{"compound": "OH-terminated α-cristobalite SiO2(101) with 4.9 OH nm⁻² as single silanols", "system": "reaction O-SiH3* + MeNH2 → O-SiH2(NHMe)* + H2 (co-reactant's ligand exchange; following O-H* + SiH3(NiPr2) → O-SiH3* + HNiPr2; the grafted Si is bonded to one O of the surface), 1.63 nm² surface cell", "method": "r2SCAN+rVV10", "final length of the Si-N bond formed in the reaction [angstrom]": 1.73, "final length of the H-O bond formed in the reaction [angstrom]": 1.01}